{"compound": "Pd3In", "space_group": "Pm-3m", "method": "PBE", "remark": "doubtful: it includes the strain energy of another functional's geometry", "total energy with respect to the I4/mmm structure (form 1) [meV per atom]": 25.81}